{"compound": "Fe3Pd2Rh3", "space_group": "Immm", "method": "DFT-r2SCAN", "nearest neighbours (Fe–Pd) [Å]": 2.49, "nearest neighbours (Fe–Rh) [Å]": 2.56}
{"compound": "Co2MnSe6", "space_group": "C2/m", "method": "r2SCAN+rVV10", "elastic constant (C46) [GPa]": 5.9}
{"compound": "Cr2HgSSe3", "space_group": "Imm2", "method": "DFT-r2SCAN", "formation energy [eV/atom]": -0.7}
{"compound": "Sr2RhSn2", "space_group": "C2/m", "method": "DFT-r2SCAN", "bulk modulus [GPa]": 48}
{"compound": "NaO12Ti2V3", "space_group": "R-3c", "method": "DFT-r2SCAN", "volume [Å³/atom]": 15}
{"compound": "BaZn2", "space_group": "C2/m", "method": "DFT-r2SCAN", "colour CIELAB (L*)": 77, "colour CIELAB (a*)": 2, "colour CIELAB (b*)": -4, "colour CIELAB (C*)": 4}
{"compound": "AgNa2Se6U2", "space_group": "C2/m", "method": "r2SCAN+rVV10", "mean Bader basin volume (Na) [Å³]": 9.5, "mean Bader basin volume (Ag) [Å³]": 20.8, "mean Bader basin volume (U) [Å³]": 20.0, "mean Bader basin volume (Se) [Å³]": 35.7}
{"compound": "PuPoO4", "space_group": "I41/amd", "method": "r2SCAN+U", "site moments (Pu) [μB]": 3.66}